Calculated properties

| compound | space group | theory | result |
|---|---|---|---|
| MgFeRhIr | F-43m | r2SCAN | average Mg Bader charge 1.61 e; average Fe Bader charge 0.72 e; average Rh Bader charge -0.87 e; average Ir Bader charge -1.46 e |
| InSn4Se5 | Immm | r2SCAN+rVV10 | average In Bader charge 0.86 e; average Sn Bader charge 0.92 e; average Se Bader charge -0.91 e |
| NbRh2Pt | P4/mmm | r2SCAN | average Nb Bader charge 1.58 e; average Rh Bader charge -0.38 e; average Pt Bader charge -0.82 e |
| SrNiBi3 | Pmn21 | r2SCAN+rVV10 | average Sr Bader charge 1.38 e; average Ni Bader charge -0.33 e; average Bi Bader charge -0.35 e |